Simulation summary

* wz-GaN with a cation-site B concentration of 4.17%, (0001)-oriented film at -2% biaxial strain, single Ga46B2N48 special quasirandom structure: DFT-LDA (remark: the same calculation in r2SCAN+rVV10 missed its lab check) optical permittivity perpendicular to c 5.49, optical permittivity along c 5.85
* wurtzite ZnO with Mg on 16.7% of the cation sites, (0001) film at -3% biaxial strain, one quasi-random Zn40Mg8O48 cell: DFT-LDA (remark: the same calculation in r2SCAN+rVV10 missed its lab check) optical permittivity perpendicular to c 4.39, optical permittivity along c 4.60
* (Zn, Si)-codoped w-AlN with Zn on 25% and Si on 25% of cation sites, fully relaxed, single Al24Zn12Si12N48 SQS: DFT-LDA (remark: the same calculation in r2SCAN+rVV10 missed its lab check) optical permittivity perpendicular to c 4.92, optical permittivity along c 5.12
* wz-Al0.67Sc0.33N with a cation-site La concentration of 16.7%, (0001)-oriented film at -1% biaxial strain, single Al24Sc16La8N48 special quasirandom structure: DFT (PBEsol) (remark: the same calculation in r2SCAN+rVV10 missed its lab check) optical permittivity perpendicular to c 6.42, optical permittivity along c 6.57
* cation-deficient wurtzite Al0.75Sc0.25N with 2.08% of cation sites vacant to compensate Si on 6.25% of cation sites, (0001)-oriented film at -2% biaxial strain, single Al32Sc12Si3N48 special quasirandom structure: DFT (PBEsol) (remark: the same calculation in r2SCAN+rVV10 missed its lab check) optical permittivity perpendicular to c 5.19, optical permittivity along c 5.47
* wz-GaN with a cation-site Er concentration of 41.7%, fully relaxed, single Ga28Er20N48 SQS: DFT (PBEsol) (remark: the same calculation in r2SCAN+rVV10 missed its lab check) optical permittivity perpendicular to c 6.58, optical permittivity along c 6.71
* wz-Al0.67Sc0.33N with a cation-site B concentration of 2.08%, fully relaxed, single Al31Sc16BN48 SQS: HSE06 hybrid DFT (remark: the same calculation in r2SCAN+rVV10 missed its lab check) optical permittivity perpendicular to c 4.76, optical permittivity along c 4.99
* wurtzite Al0.83Sc0.17N with La on 16.7% of the cation sites, stress-free, one quasi-random Al32Sc8La8N48 cell: r2SCAN meta-GGA (remark: the same calculation in r2SCAN+rVV10 missed its lab check) optical permittivity perpendicular to c 5.52, optical permittivity along c 5.59
* wurtzite GaN with Sc on 50% of the cation sites, (0001) film at 0% biaxial strain, one quasi-random Ga24Sc24N48 cell: r2SCAN+rVV10 (remark: this method missed its lab check) optical permittivity perpendicular to c 5.89, optical permittivity along c 6.13
* wz-Al0.67Sc0.33N with a cation-site Y concentration of 16.7%, (0001)-oriented film at +2% biaxial strain, single Al24Sc16Y8N48 special quasirandom structure: r2SCAN+rVV10 (remark: this method missed its lab check) optical permittivity perpendicular to c 5.46, optical permittivity along c 5.73
* wz-AlN with a cation-site La concentration of 8.33%, (0001)-oriented film at -3% biaxial strain, single Al44La4N48 special quasirandom structure: DFT (PBEsol) (remark: the same calculation in r2SCAN+rVV10 missed its lab check) optical permittivity perpendicular to c 5.08, optical permittivity along c 5.34
* wurtzite AlN with Ca on 4.17% of the cation sites and O on 4.17% of the anion sites, stress-free, one quasi-random Al46Ca2N46O2 cell: HSE06 hybrid DFT (remark: the same calculation in r2SCAN+rVV10 missed its lab check) optical permittivity perpendicular to c 4.13, optical permittivity along c 4.30
* wurtzite Al0.67Sc0.33N in which Si replaces 4.17% of the cations and C replaces 4.17% of the anions, fully relaxed, single Al30Sc16Si2C2N46 SQS: r2SCAN meta-GGA (remark: the same calculation in r2SCAN+rVV10 missed its lab check) optical permittivity perpendicular to c 5.09, optical permittivity along c 5.38
* (Be, Ge)-codoped w-AlN with Be on 25% and Ge on 25% of cation sites, fully relaxed, single Al24Be12Ge12N48 SQS: DFT-LDA (remark: the same calculation in r2SCAN+rVV10 missed its lab check) optical permittivity perpendicular to c 4.94, optical permittivity along c 5.14
* (Ca, Ta)-codoped w-GaN with Ca on 8.33% and Ta on 4.17% of cation sites, fully relaxed, single Ga42Ca4Ta2N48 SQS: r2SCAN+rVV10 (remark: this method missed its lab check) optical permittivity perpendicular to c 5.59, optical permittivity along c 5.75
* (Ca, Hf)-codoped w-Al0.75Sc0.25N with Ca on 8.33% and Hf on 8.33% of cation sites, fully relaxed, single Al28Sc12Hf4Ca4N48 SQS: r2SCAN meta-GGA (remark: the same calculation in r2SCAN+rVV10 missed its lab check) optical permittivity perpendicular to c 5.11, optical permittivity along c 5.37
* wurtzite AlN with B on 25% of the cation sites, with the dopants filling whole columns along c, stress-free, Al36B12N48 cell: r2SCAN+rVV10 (remark: this method missed its lab check) optical permittivity perpendicular to c 4.39, optical permittivity along c 4.55
* (Ca, Ta)-codoped w-GaN with Ca on 16.7% and Ta on 8.33% of cation sites, fully relaxed, single Ga36Ca8Ta4N48 SQS: HSE06 hybrid DFT (remark: the same calculation in r2SCAN+rVV10 missed its lab check) optical permittivity perpendicular to c 5.35, optical permittivity along c 5.44
* wurtzite AlN doped with 41.7% Sc on the cation sites, with the dopants aligned in continuous columns along the c axis, fully relaxed Al28Sc20N48 supercell: DFT-LDA (remark: the same calculation in r2SCAN+rVV10 missed its lab check) optical permittivity perpendicular to c 5.61, optical permittivity along c 5.92
* wurtzite AlN with Zn on 16.7% of the cation sites and Hf on 16.7% of the cation sites, (0001) film at +2% biaxial strain, one quasi-random Al32Zn8Hf8N48 cell: r2SCAN+rVV10 (remark: this method missed its lab check) optical permittivity perpendicular to c 5.09, optical permittivity along c 5.32
* wurtzite Zn0.67Mg0.33O with 2.08% of the anions replaced by S, fully relaxed, single Zn32Mg16O47S SQS: HSE06 hybrid DFT (remark: the same calculation in r2SCAN+rVV10 missed its lab check) optical permittivity perpendicular to c 3.38, optical permittivity along c 3.44
* wurtzite Al0.75Sc0.25N with Mg on 12.5% of the cation sites and compensating vacancies on 4.17% of the N sites, stress-free, one quasi-random Al30Sc12Mg6N46 cell: DFT (PBEsol) (remark: the same calculation in r2SCAN+rVV10 missed its lab check) optical permittivity perpendicular to c 5.41, optical permittivity along c 5.79
* wurtzite Al0.75Sc0.25N with Si on 18.8% of the cation sites and compensating vacancies on 6.25% of the cation sites, stress-free, one quasi-random Al24Sc12Si9N48 cell: r2SCAN+rVV10 (remark: this method missed its lab check) optical permittivity perpendicular to c 4.86, optical permittivity along c 5.08
* (Zn, Si)-codoped w-AlN with Zn on 16.7% and Si on 16.7% of cation sites, (0001)-oriented film at -1% biaxial strain, single Al32Zn8Si8N48 special quasirandom structure: r2SCAN+rVV10 (remark: this method missed its lab check) optical permittivity perpendicular to c 4.44, optical permittivity along c 4.66
* wurtzite AlN with Sc on 25% of the cation sites, stress-free, one quasi-random Al36Sc12N48 cell: DFT (PBEsol) (remark: the same calculation in r2SCAN+rVV10 missed its lab check) optical permittivity perpendicular to c 5.20, optical permittivity along c 5.48
* wz-AlN with a cation-site Lu concentration of 8.33%, (0001)-oriented film at -3% biaxial strain, single Al44Lu4N48 special quasirandom structure: r2SCAN+rVV10 (remark: this method missed its lab check) optical permittivity perpendicular to c 4.38, optical permittivity along c 4.61
* wz-GaN with a cation-site Lu concentration of 33.3%, (0001)-oriented film at -3% biaxial strain, single Ga32Lu16N48 special quasirandom structure: r2SCAN+rVV10 (remark: this method missed its lab check) optical permittivity perpendicular to c 5.77, optical permittivity along c 5.93
* wurtzite Al0.83Sc0.17N with La on 12.5% of the cation sites, stress-free, one quasi-random Al34Sc8La6N48 cell: r2SCAN meta-GGA (remark: the same calculation in r2SCAN+rVV10 missed its lab check) optical permittivity perpendicular to c 5.28, optical permittivity along c 5.44
* wurtzite AlN alloyed with Y at 16.7% of cation sites, with Y filling contiguous (0001) planes in turn, fully relaxed Al40Y8N48 supercell: DFT (PBEsol) (remark: the same calculation in r2SCAN+rVV10 missed its lab check) optical permittivity perpendicular to c 5.39, optical permittivity along c 5.24
* wz-Al0.75Sc0.25N with a cation-site B concentration of 8.33%, (0001)-oriented film at +1% biaxial strain, single Al32Sc12B4N48 special quasirandom structure: r2SCAN+rVV10 (remark: this method missed its lab check) optical permittivity perpendicular to c 4.91, optical permittivity along c 5.10
* wurtzite GaN alloyed with Sc at 25% of cation sites, with Sc filling contiguous (0001) planes in turn, fully relaxed Ga36Sc12N48 supercell: r2SCAN meta-GGA (remark: the same calculation in r2SCAN+rVV10 missed its lab check) optical permittivity perpendicular to c 5.79, optical permittivity along c 5.71
* O-substituted wurtzite AlN (anion-site fraction 6.25%) with compensating cation vacancies (cation-site fraction 2.08%), Al47N45O3 cell, film with (0001) orientation at +2% equibiaxial strain: DFT (PBEsol) (remark: the same calculation in r2SCAN+rVV10 missed its lab check) optical permittivity perpendicular to c 4.49, optical permittivity along c 4.66